Simulation summary

crystal	symmetry	case	method	remark	electron effective mass [electron masses]
KNaTlPO4	I-4	-	r²SCAN	-	0.82
K₂AgAuSeS	Cm	-	HSE06	-	0.23
Sr₂MgS₃	P-3m1	-	PBEsol	-	0.42
ZrSnPtS₆	Cm	2D sheet, N = 2 layers	HSE03	-	1.17
ScIn₂GaO₆	R3	-	PBEsol	-	0.27
K₃RbAl₄As₄O₂	P1	-	PBEsol+D3(BJ)	-	0.21
Ta5Nb3O12	P1	-	r²SCAN	doubtful	1.97
Ag₂ZnIn₂S₅	Cm	-	r²SCAN	-	0.14
La₄H₁₁F	Cm	-	r²SCAN	-	0.67
LiBaSr₃B₃N₆	R-3m	-	PBEsol	-	0.37
In₈Al₂AsPSb₈	C222	-	r²SCAN	-	0.03
Ag₄AlGa₃Se₈	P1	-	LDA	-	0.07
Hf₂PtS₃Se₃	Cm	-	LDA	-	0.42
RbTl₃Ta₂S₂Br₁₀	Pmm2	-	r²SCAN	-	1.12
Rb2MgCl2I2	I4/mmm	-	r2SCAN+rVV10	-	0.42
CaMgTeSO₈	P3m1	-	PBEsol	-	0.54
Mg₂CdZnO₄	P3m1	-	HSE06	-	0.34
CsRbCdPb	Ama2	-	PBEsol	-	0.15
KFeAgF₆	C2	-	HSE06	doubtful	7.87
Rb2NaAs	P63/mmc	-	HSEsol	-	0.13
W₃Mo₂S₇Se₃	Cm	2D sheet, N = 2 layers	optB88-vdW	-	0.47
MgHg2Se2S	P1	-	r²SCAN	-	0.06
Cu2CdSiS3Se	Cm	-	PBEsol	-	0.15
MgCdCoAs₂O₈	P1	-	PBEsol	doubtful	7.36
Hf5S7Se3	Cm	sheet, 1 layer	HSE06+D3(BJ)	doubtful	0.41
WSSe	Pmma	2D sheet, 1 layer thick	HSE12s	-	0.31
NiCl₂	P6₃mc	-	MS2	doubtful	1.54
Rh₂BiPS₂	P2₁	-	r²SCAN	doubtful: two programs disagree under PBEsol	0.39
Ag₄In₂SbAsSe₈	Cm	-	PBEsol	doubtful	0.46
Cs2TlAs	Amm2	-	PBEsol	-	0.53
InGaSe₃	Cc	-	LDA	-	0.11
GaAl₄PAs₄	Cm	-	rSCAN	doubtful	0.34